According to HSE06 on r2SCAN+rVV10 geometries, scandium-doped Hf₀.₅Zr₀.₅O₂ in the polar Pca2_1 phase, Sc on 6.25% of cation sites with compensating V_O on 1.56% of O sites (biaxially strained (+1%) (111) film, single Hf₁₅Zr₁₅Sc₂O₆₃ SQS, coherent polarization reversal through the tetragonal structure) (remark: not checked against measurements) has an energy barrier for polarization reversal of 45.0 meV per formula unit.

According to DFT-LDA, zinc-doped Hf₀.₅Zr₀.₅O₂ in the polar Pca2_1 phase, Zn on 6.25% of cation sites with compensating V_O on 3.12% of O sites (zero pressure, single Hf₁₅Zr₁₅Zn₂O₆₂ SQS realization, uniform (no nucleation or domain walls) switching via Pbcm with through-plane O displacement past the cations) (remark: not checked against measurements) has an energy barrier for polarization reversal of 157.5 meV per formula unit, an energy of the switched state relative to the initial state, with the dopant sites unchanged of 23.3 meV per formula unit and a Ps along c (ΔP/2) of 69.8 μC/cm2.

At the DFT-LDA level, V-doped polar orthorhombic (Pca2_1) Hf₀.₅Zr₀.₅O₂ with V on 12.5% of the cation sites and compensating vacancies on 3.12% of the cation sites (unstressed, one Zr₁₄Hf₁₃V₄O₆₄ SQS, +P to −P along the lowest unconstrained path located, 32 f.u. switched) (remark: not checked against measurements) shows an energy barrier for polarization reversal of 30.9 meV per formula unit.

At the HSE06 on r2SCAN+rVV10 geometries level, wz-ZnO with a cation-site Mg concentration of 66.7% ((0001) film under -2% biaxial strain, one quasirandom Mg₃₂Zn₁₆O₄₈ supercell, lowest of the unconstrained polarization-reversal paths found, 48 f.u. reversed) (remark: not checked against measurements) shows an energy barrier for polarization reversal of 60.2 meV per formula unit.

According to HSE06 on r2SCAN+rVV10 geometries, polar orthorhombic (Pca21) HfO2 with Ti on 6.25% of the cation sites ((111) film at -3% biaxial strain, one quasi-random Hf30Ti2O64 cell, uniform polarization reversal through the tetragonal structure) (remark: not checked against measurements) has an energy barrier for polarization reversal of 22.5 meV per formula unit.

According to r²SCAN, wurtzite AlN doped with In (16.7% of all cation sites), with the dopants filling adjacent c-planes in sequence (stress-free Al₄₀In₈N₄₈ supercell, lowest-barrier unconstrained polarization reversal pathway found in 48 f.u.) (remark: not checked against measurements) has an energy barrier for polarization reversal of 95.1 meV per formula unit.

According to GGA-PBEsol, strontium-doped ZrO₂ in the polar Pca2_1 phase, Sr on 3.12% of cation sites with compensating V_O on 1.56% of O sites (-3% biaxially strained (001) film, disorder represented by a single Zr₃₁SrO₆₃ SQS, concerted polarization flip via Pbcm as the oxygens pass between cations from one side of their plane to the other) (remark: not checked against measurements) has an energy barrier for polarization reversal of 99.2 meV per formula unit, an energy of the switched state relative to the initial state, with the dopant sites unchanged of -0.2 meV per formula unit and a Ps along c (ΔP/2) of 62.3 μC/cm2.

At the HSE06 on r2SCAN+rVV10 geometries level, wz-Al₀.₇₅Sc₀.₂₅N with a cation-site Ga concentration of 8.33% ((0001) film under -3% biaxial strain, one quasirandom Al₃₂Sc₁₂Ga₄N₄₈ supercell, lowest of the unconstrained polarization-reversal paths found, 48 f.u. reversed) (remark: not checked against measurements) shows an energy barrier for polarization reversal of 79.5 meV per formula unit.

According to r²SCAN, Gd/Ta co-substituted Pca2₁ HfO₂ (Gd on 3.12% of cation sites, Ta on 3.12% of cation sites) (no applied stress, one quasirandom Hf₃₀GdTaO₆₄ supercell, single-domain homogeneous reversal by way of the T phase (P4_2/nmc)) (remark: not checked against measurements) has an energy barrier for polarization reversal of 76.5 meV per formula unit, an energy of the switched state relative to the initial state, with the dopant sites unchanged of -2.1 meV per formula unit and a Ps along c (ΔP/2) of 51.6 μC/cm2.

At the r²SCAN level, wz-ZnO with a cation-site Be concentration of 4.17% (unstressed, one Zn₄₆Be₂O₄₈ SQS, +P to −P along the lowest unconstrained path located, 48 f.u. switched) (remark: not checked against measurements) shows an energy barrier for polarization reversal of 56.7 meV per formula unit.

According to r2SCAN+rVV10, wz-Zn₀.₆₇Mg₀.₃₃O with a cation-site Be concentration of 16.7% (σ = 0, Zn₂₄Mg₁₆Be₈O₄₈ SQS (one configuration), homogeneous P reversal, wurtzite → h-BN-like → inverted wurtzite) (remark: not checked against measurements) has an energy barrier for polarization reversal of 98.6 meV per formula unit, an energy of the switched state relative to the initial state, with the dopant sites unchanged of -0.5 meV per formula unit and a Ps along c (ΔP/2) of 86.4 μC/cm2.

According to r2SCAN+rVV10, Y/Nb co-substituted Pca2₁ ZrO₂ (Y on 3.12% of cation sites, Nb on 3.12% of cation sites) (mechanically free, single SQS configuration Zr₃₀YNbO₆₄, uniform polarization flip, spacer layers turn polar and polar layers turn into spacers) (remark: not checked against measurements; the band's highest image may be no saddle; another path to the same state is lower) has an energy barrier for polarization reversal of 103.6 meV per formula unit.

According to DFT-LDA, wurtzite-phase Zn₀.₆₇Mg₀.₃₃O with an uncompensated oxygen vacancy concentration of 6.25% of O sites (σ = 0, Zn₃₂Mg₁₆O₄₅ SQS (one configuration), homogeneous P reversal, wurtzite → h-BN-like → inverted wurtzite) (remark: not checked against measurements) has an energy barrier for polarization reversal of 66.9 meV per formula unit, an energy of the switched state relative to the initial state, with the dopant sites unchanged of 0.4 meV per formula unit and a Ps along c (ΔP/2) of 86.0 μC/cm2.

At the DFT-LDA level, wurtzite Al0.83Sc0.17N with Lu on 2.08% of the cation sites (stress-free, one quasi-random Al39Sc8LuN48 cell, lowest unconstrained path found for polarization reversal in 48 formula units) (remark: not checked against measurements) shows an energy barrier for polarization reversal of 77.8 meV per formula unit.

At the DFT-LDA level, polar orthorhombic (Pca21) ZrO2 with Sn on 3.12% of the cation sites and uncompensated vacancies on 1.56% of the O sites (stress-free, one quasi-random Zr31SnO63 cell, uniform polarization reversal through the tetragonal structure) (remark: not checked against measurements) shows an energy barrier for polarization reversal of 38.2 meV per formula unit, an energy of the switched state relative to the initial state, with the dopant sites unchanged of 27.7 meV per formula unit and a Ps along c (ΔP/2) of 51.5 μC/cm2.

According to r²SCAN, wurtzite Al0.75Sc0.25N with Hf on 6.25% of the cation sites and compensating vacancies on 2.08% of the cation sites (stress-free, one quasi-random Al32Sc12Hf3N48 cell, lowest unconstrained path found for polarization reversal in 48 formula units) (remark: not checked against measurements) has an energy barrier for polarization reversal of 52.9 meV per formula unit.

According to DFT-LDA, polar orthorhombic (Pca21) HfO₂ with Si on 6.25% of the cation sites (+1% biaxially strained (111) film, disorder represented by a single Hf₃₀Si₂O₆₄ SQS, concerted polarization flip via Pbcm as the oxygens pass between cations from one side of their plane to the other) (remark: not checked against measurements) has an energy barrier for polarization reversal of 208.7 meV per formula unit, an energy of the switched state relative to the initial state, with the dopant sites unchanged of 5.2 meV per formula unit and a Ps along c (ΔP/2) of 81.0 μC/cm2.

At the r2SCAN+rVV10 level, polar orthorhombic (Pca21) ZrO₂ with Ti on 6.25% of the cation sites (-2% biaxially strained (111) film, disorder represented by a single Zr₃₀Ti₂O₆₄ SQS, concerted polarization flip via Pbcm as the oxygens pass between cations from one side of their plane to the other) (remark: not checked against measurements) shows an energy barrier for polarization reversal of 98.8 meV per formula unit, an energy of the switched state relative to the initial state, with the dopant sites unchanged of -3.8 meV per formula unit, a Ps along c (ΔP/2) of 65.2 μC/cm2 and an out-of-plane spontaneous polarization of 38.9 μC/cm2.

According to DFT-LDA, magnesium-doped HfO₂ in the polar Pca2_1 phase, Mg on 3.12% of cation sites with compensating V_O on 1.56% of O sites (zero pressure, single Hf₃₁MgO₆₃ SQS realization, uniform (no nucleation or domain walls) switching via Pbcm with through-plane O displacement past the cations) (remark: not checked against measurements) has an energy barrier for polarization reversal of 159.0 meV per formula unit, an energy of the switched state relative to the initial state, with the dopant sites unchanged of 0.0 meV per formula unit and a Ps along c (ΔP/2) of 66.3 μC/cm2.

According to DFT-LDA, wurtzite-structure GaN containing 25 at.% zinc and 25 at.% hafnium relative to total cations (σ = 0, Ga₂₄Zn₁₂Hf₁₂N₄₈ SQS (one configuration), homogeneous P reversal, wurtzite → h-BN-like → inverted wurtzite) (remark: not checked against measurements) has an energy barrier for polarization reversal of 184.2 meV per formula unit, an energy of the switched state relative to the initial state, with the dopant sites unchanged of -4.6 meV per formula unit and a Ps along c (ΔP/2) of 117.6 μC/cm2.

According to GGA-PBEsol, W-doped polar orthorhombic (Pca2_1) HfO₂ with W on 6.25% of the cation sites and compensating vacancies on 3.12% of the cation sites (unstressed, one Hf₂₉W₂O₆₄ SQS, +P to −P along the lowest unconstrained path located, 32 f.u. switched) (remark: not checked against measurements) has an energy barrier for polarization reversal of 46.5 meV per formula unit.

According to GGA-PBEsol, barium-doped HfO₂ in the polar Pca2_1 phase, Ba on 3.12% of cation sites with compensating V_O on 1.56% of O sites ((001) film under 0% biaxial strain, one quasirandom Hf₃₁BaO₆₃ supercell, lowest of the unconstrained polarization-reversal paths found, 32 f.u. reversed) (remark: not checked against measurements) has an energy barrier for polarization reversal of 34.5 meV per formula unit.

At the r²SCAN level, wurtzite Al0.75Sc0.25N with Zn on 4.17% of the cation sites and O on 4.17% of the anion sites (stress-free, one quasi-random Al34Sc12Zn2N46O2 cell, lowest unconstrained path found for polarization reversal in 48 formula units) (remark: not checked against measurements) shows an energy barrier for polarization reversal of 74.4 meV per formula unit.

At the GGA-PBEsol level, wurtzite GaN with Sr on 12.5% of the cation sites and Ti on 12.5% of the cation sites (stress-free, one quasi-random Ga36Sr6Ti6N48 cell, lowest unconstrained path found for polarization reversal in 48 formula units) (remark: not checked against measurements) shows an energy barrier for polarization reversal of 74.8 meV per formula unit.

At the GGA-PBEsol level, wz-GaN with a cation-site La concentration of 8.33% ((0001) film under -2% biaxial strain, one quasirandom Ga₄₄La₄N₄₈ supercell, lowest of the unconstrained polarization-reversal paths found, 48 f.u. reversed) (remark: not checked against measurements) shows an energy barrier for polarization reversal of 87.4 meV per formula unit.

According to r²SCAN, wurtzite ZnO with Li on 16.7% of the cation sites and B on 16.7% of the cation sites (stress-free, one quasi-random Zn32Li8B8O48 cell, uniform polarization reversal through the layered hexagonal structure) (remark: not checked against measurements) has an energy barrier for polarization reversal of 166.0 meV per formula unit, an energy of the switched state relative to the initial state, with the dopant sites unchanged of 15.1 meV per formula unit and a Ps along c (ΔP/2) of 89.1 μC/cm2.

At the r2SCAN+rVV10 level, wurtzite Ga₀.₇₅Sc₀.₂₅N with oxygen substituted on 6.25% of anion sites and a compensating cation-vacancy concentration of 2.08% of cation sites (σ = 0, Ga₃₅Sc₁₂N₄₅O₃ SQS (one configuration), homogeneous P reversal, wurtzite → h-BN-like → inverted wurtzite) (remark: not checked against measurements) shows an energy barrier for polarization reversal of 243.8 meV per formula unit and an energy of the switched state relative to the initial state, with the dopant sites unchanged of 10.8 meV per formula unit.

At the HSE06 on r2SCAN+rVV10 geometries level, calcium-doped HfO₂ in the polar Pca2_1 phase, Ca on 3.12% of cation sites with compensating V_O on 1.56% of O sites ((001) film under -1% biaxial strain, one quasirandom Hf₃₁CaO₆₃ supercell, lowest of the unconstrained polarization-reversal paths found, 32 f.u. reversed) (remark: not checked against measurements; the path passes a structure below both polar states) shows an energy barrier for polarization reversal of 34.0 meV per formula unit.

According to HSE06 on r2SCAN+rVV10 geometries, wz-AlN with a cation-site Lu concentration of 16.7% ((0001) film under -3% biaxial strain, one quasirandom Al₄₀Lu₈N₄₈ supercell, lowest of the unconstrained polarization-reversal paths found, 48 f.u. reversed) (remark: not checked against measurements) has an energy barrier for polarization reversal of 76.9 meV per formula unit.

At the GGA-PBEsol level, wz-Al₀.₇₅Sc₀.₂₅N with a cation-site La concentration of 8.33% ((0001) film under +3% biaxial strain, one quasirandom Al₃₂Sc₁₂La₄N₄₈ supercell, lowest of the unconstrained polarization-reversal paths found, 48 f.u. reversed) (remark: not checked against measurements) shows an energy barrier for polarization reversal of 42.9 meV per formula unit.

At the HSE06 on r2SCAN+rVV10 geometries level, In/Nb co-substituted Pca2₁ ZrO₂ (In on 12.5% of cation sites, Nb on 12.5% of cation sites) (no applied stress, one quasirandom Zr₂₄In₄Nb₄O₆₄ supercell, single-domain homogeneous reversal by way of the T phase (P4_2/nmc)) (remark: not checked against measurements) shows an energy barrier for polarization reversal of 31.7 meV per formula unit.

At the GGA-PBEsol level, polar orthorhombic (Pca21) ZrO₂ with Ge on 6.25% of the cation sites (mechanically free, single SQS configuration Zr₃₀Ge₂O₆₄, uniform polarization flip, spacer layers turn polar and polar layers turn into spacers) (remark: not checked against measurements) shows an energy barrier for polarization reversal of 16.4 meV per formula unit, an energy of the switched state relative to the initial state, with the dopant sites unchanged of 0.0 meV per formula unit and a Ps along c (ΔP/2) of 44.8 μC/cm2.